crystal  symmetry  system  theory  remark  E_surf [J/m^2]  experiment
(10-10)-oriented Nb₂CN surface  R-3m, #166  5.4 Å film  PET-OMAD-S (machine-learned potential)  -  3.0  -
(100)-oriented t-ZrO₂ surface  -  9.0 Å film  rigid-ion Morse (force field)  doubtful  2.5  ZrO2 (tetragonal, P42/nmc): mean surface energy = 0.9 J/m² (nanostructure, surface enthalpy, nanocrystalline samples, area from XRD crystallite size, oxide melt solution calorimetry)
(100)-oriented SiO₂ surface  Pna2₁, #33  5.1 Å film  PBEsol  -  0.7  SiO2 (phase not stated): mean surface energy = 0.307 J/m² (silica)
(0001)-oriented beta-Sn₃N₄ surface  -  5.2 Å film  PBE  -  1.4  -
(110)-oriented CuAu-type NaBi surface  -  12.0 Å film  AM05  -  0.4  -
(010)-oriented WMoC surface  P2₁2₁2, #18  7.8 Å film  PBE  -  3.3  -
(11-20)-oriented SrPtAs surface  P6₃/mmc, #194  8.6 Å film  revPBE  doubtful: it includes the strain energy of another functional's geometry  0.8  -
Ta2N  P-31m  (10-10) surface, 9.1 Å film  r²SCAN  doubtful: it includes the strain energy of another functional's geometry  3.0  -
(11-20)-oriented NiCuAl surface  P3m1, #156  6.7 Å film  PBEsol  -  1.8  -
(110)-oriented L10 NiFe surface  -  14.0 Å film  EAM (force field)  -  1.9  -
(001)-oriented Cu surface  -  10.9 Å film  PBEsol  doubtful: it includes the strain energy of another functional's geometry  1.8  Cu (Fm-3m): mean surface energy = 1.7 J/m² (solid-vapor)
(010)-oriented Zr₂TiNbN₄ surface  C2/m, #12  4.7 Å film  PBE  -  2.5  -
Zr2AlC MAX phase  P63/mmc  (11-20) surface, 4.9 Å film  PBEsol  doubtful: it includes the strain energy of another functional's geometry  2.2  -
(001)-oriented CsSeO₄ surface  I4₁/amd, #141  3.6 Å film  SevenNet-l3i5 (machine-learned potential)  -  0.1  -
(110)-oriented ZrSnS₄ surface  Imma, #74  5.1 Å film  PBEsol  -  0.4  -
(11-20)-oriented SrHfSbBi surface  R3m, #160  6.4 Å film  PET-MAD-S 1.6 (machine-learned potential)  -  0.9  -
alpha-cristobalite GeO2  P41212  (001) surface, 9.1 Å film  PBEsol  doubtful: it includes the strain energy of another functional's geometry  1.5  -
(001)-oriented Ni₃In₂Bi₂ surface  C2/m, #12  10.5 Å film  PET-OMat-S (machine-learned potential)  -  0.5  -
(11-20)-oriented AgCuCl₂ surface  P3m1, #156  3.9 Å film  PET-MAD-S 1.6 (machine-learned potential)  -  0.1  -
(10-10)-oriented hcp Al surface  -  4.9 Å film  WC  doubtful: it includes the strain energy of another functional's geometry  0.9  Al (Fm-3m): mean surface energy = 0.98 J/m²
(11-20)-oriented In₂CO surface  P3m1, #156  3.7 Å film  PW91  doubtful: it includes the strain energy of another functional's geometry  0.8  -
SnGeN2  Ima2  (010) surface, 11.7 Å film  PBE  -  1.0  -
(110)-oriented Nowotny–Juza LiZnP surface  -  14.2 Å film  PBE+D3(BJ)  doubtful: it includes the strain energy of another functional's geometry  0.9  -
Li2TaNbO6  R-3  (11-20) surface, 10.3 Å film  SevenNet-l3i5+D3(BJ) (machine-learned potential)  -  1.3  -